DFT results

AlCa2GaO10Ta2 (space group C2, no. 5) was studied in WC, where its electron effective mass m* equals 0.93 m_e.
CuSTeY (space group R-3m, no. 166) was studied in HSE12 (remark: doubtful), where its electron effective mass m* equals 0.47 m_e.
Within DFT-PBEsol, BiLiSr (space group P4/nmm, no. 129) (remark: doubtful) is found to have an electron effective mass m* of 0.14 m_e.
Bi2S2Se (space group R-3m, no. 166) was studied in HSE06+D3(BJ), where its electron effective mass m* equals 0.19 m_e.
Bi2Rh2SSe (space group P21, no. 4) was studied in AM05 (remark: doubtful: the gap is so narrow that the bands may be inverted), where its electron effective mass m* equals 0.40 m_e.
Within rMS-RPBEl, CaO2SSi (space group P4mm, no. 99) is found to have an electron effective mass m* of 0.31 m_e.
AgAuLu2S6Sr2 (space group Amm2, no. 38) was studied in DFT-PBEsol, where its electron effective mass m* equals 0.73 m_e.
Within TASK, AgSbF6 (silver hexafluoroantimonate) (space group R-3, no. 148) is found to have an electron effective mass m* of 0.89 m_e.